crystal	space group	functional	cell volume per atom [Å3/atom]
ZrRh2Ag	P4/mmm	TM	15.8